Simulation summary

[ωB97M-V/C-PCM//B3LYP-D4] Ga-P bond breaking by OH⁻(aq) in GaP modeled as a Ga(OH)₂(H₂O)-PH₂ cluster, reactants plus 6 explicit H2O, etchant conc. 1 M, hydrolysis route (remark: this method missed its lab check; the metal has fewer neighbors than in many solids, so may react far more easily than its film; the metal may hold too few waters; ωB97M-V's barriers on metals are below measured ones): maximum Gibbs energy rise from the reactants or any minimum to a later transition state at 25 °C = 85.1 kJ mol⁻¹, base-10 logarithm of the per-bond Eyring rate in s⁻¹ at 25 °C and an etchant concentration of 1 mol L⁻¹ = -2.1
[DLPNO-CCSD(T)/CBS//B3LYP-D4 plus ωB97M-V/SMD solvation] aqueous cleavage of the Si-O bond of Si(OH)3-OH by OH⁻, plus 3 explicit H2O, etchant conc. 1 M, proceeding associatively (remark: this method missed its lab check): maximum Gibbs energy rise from the reactants or any minimum to a later transition state at 25 °C = 51.5 kJ mol⁻¹, base-10 logarithm of the per-bond Eyring rate in s⁻¹ at 25 °C and an etchant concentration of 1 mol L⁻¹ = 3.8
[r2SCAN-D4/SMD//B3LYP-D4] aqueous-phase breaking of the Ge-H bond of GeF₃-H by the F⁻ ion, with 3 extra explicit water molecules and 1 M etchant, via an associative route other than the lowest route identified (remark: this method missed its lab check; rough, as a constrained structure stands in for a saddle; ωB97M-V's barriers for Ge and SiGe are far above those from measured etch rates): maximum Gibbs energy rise from the reactants or any minimum to a later transition state at 25 °C = 82.4 kJ mol⁻¹
[ωB97M-V/SMD//B3LYP-D4] the aqueous cleavage of the Si-O bond of Si(OH)2F-OSi(OH)3 (a cluster model of SiO2) by H3PO4, 3 further explicit waters, etchant at 1 mol/L, an alternative to the lowest path found, associative path (remark: this method missed its lab check): maximum Gibbs energy rise from the reactants or any minimum to a later transition state at 25 °C = 65.5 kJ mol⁻¹
[DLPNO-CCSD(T)/CBS//B3LYP-D4 plus ωB97M-V/SMD solvation] aqueous reaction of [B(OH)₂F-F]⁻ with OH⁻ that breaks the B–F bond, dissociative reaction path, 1 M etchant, 3 added explicit waters (remark: this method missed its lab check; continuum solvation is poor at so high a charge): maximum Gibbs energy rise from the reactants or any minimum to a later transition state at 25 °C = 84.5 kJ mol⁻¹, base-10 logarithm of the per-bond Eyring rate in s⁻¹ at 25 °C and an etchant concentration of 1 mol L⁻¹ = -2.0
[r2SCAN-D4/SMD//B3LYP-D4] wet-etch step in which aqueous H₂O₂ breaks the Zr-O bond of the ZrO₂ cluster model Zr(OH)₂F-OZr(OH)₃ while keeping its own O-O bond, 3 extra explicit H2O, [etchant] = 1 M, incoming ligand coordinates to the metal first (remark: this method missed its lab check; a lower path may exist; the metal has fewer neighbors than in many solids, so may react far more easily than its film; the metal may hold too few waters; ωB97M-V's barriers on metals are below measured ones; forms with a further bridge, which can be much lower, were left out): Δ‡G at 25 °C (greatest increase from the reactants or any preceding local minimum, counting those off the path) = 89.2 kJ mol⁻¹, base-10 logarithm of the per-bond Eyring rate in s⁻¹ at 25 °C and an etchant concentration of 1 mol L⁻¹ = -2.8
[ωB97M-V/C-PCM//B3LYP-D4] aqueous cleavage of the Si-Si bond of SiH(OH)-SiH2 in the ring SiH(OH)(SiH2)4 (a cluster model of amorphous silicon) by water, competing associative path, not the lowest found, 3 extra explicit waters, pure water (remark: this method missed its lab check): maximum Gibbs energy rise from the reactants or any minimum to a later transition state at 25 °C = 98.2 kJ mol⁻¹
[PBE0-D3(BJ)/SMD//B3LYP-D4] the aqueous cleavage of the Ti-O bond of Ti(OH)3-OTi(OH)3 (a cluster model of TiO2) by water (helped by NH3), 3 further explicit waters, etchant at 1 mol/L, hydrolysis (remark: this method missed its lab check; the metal has fewer neighbors than in many solids, so may react far more easily than its film; the metal may hold too few waters; ωB97M-V's barriers on metals are below measured ones; forms with a further bridge, which can be much lower, were left out): maximum Gibbs energy rise from the reactants or any minimum to a later transition state at 25 °C = 44.9 kJ mol⁻¹, base-10 logarithm of the per-bond Eyring rate in s⁻¹ at 25 °C and an etchant concentration of 1 mol L⁻¹ = 4.9
[LC-ωPBE-D3(BJ)/SMD//B3LYP-D4] aqueous reaction of water with the SnO₂ model cluster Sn(OH)₂F-OSn(OH)₃ that breaks the Sn–O bond, neat H₂O, hydrolytic route, 3 added explicit H₂O (remark: this method missed its lab check; the metal has fewer neighbors than in many solids, so may react far more easily than its film; the metal may hold too few waters; ωB97M-V's barriers on metals are below measured ones; forms with a further bridge, which can be much lower, were left out): maximum Gibbs energy rise from the reactants or any minimum to a later transition state at 25 °C = 43.7 kJ mol⁻¹, per-bond log10 TST rate (rate in s⁻¹) in water alone at T = 25 °C = 5.1
[ωB97M-V/C-PCM//B3LYP-D4] aqueous cleavage of the Hf-O bond of Hf(OH)3-OTi(OH)3 (a cluster model of doped or mixed HfO2) by HF with H3O⁺, explicit solvation by 3 extra waters, 1 molar etchant in preassociated form, bond from metal to entering group formed first (remark: this method missed its lab check; rough, as its top isn't a saddle; the metal has fewer neighbors than in many solids, so may react far more easily than its film; the metal may hold too few waters; ωB97M-V's barriers on metals are below measured ones; forms with a further bridge, which can be much lower, were left out): maximum Gibbs energy rise from the reactants or any minimum to a later transition state at 25 °C = 90.6 kJ mol⁻¹, decadic logarithm of the Eyring–Polanyi rate per bond in s⁻¹ at 25 °C with the pre-formed etchant complex at 1 mol dm⁻³ = -3.1
[ωB97M-V/SMD//B3LYP-D4] the aqueous cleavage of the Si-N bond of Si(NHSiH3)2F-NHSiH3 (a cluster model of silicon nitride) by water (helped by H3PO4), 3 further explicit waters, etchant at 1 mol/L, associative path (remark: this method missed its lab check; ωB97M-V's Si-N barriers are far below those from measured etch rates): Δ‡G at 25 °C (greatest increase from the reactants or any preceding local minimum, counting those off the path) = 62.2 kJ mol⁻¹, base-10 logarithm of the per-bond Eyring rate in s⁻¹ at 25 °C and an etchant concentration of 1 mol L⁻¹ = 1.9
[r2SCAN-D4/SMD//B3LYP-D4] Si–O bond cleavage in SiF₃-OAs(OH)₂ (a cluster model of As-doped oxide) by aqueous HF, with 3 extra explicit water molecules and 1 M etchant, via an associative route other than the lowest route identified (remark: this method missed its lab check; a structure keeps a stray imaginary mode): maximum Gibbs energy rise from the reactants or any minimum to a later transition state at 25 °C = 33.6 kJ mol⁻¹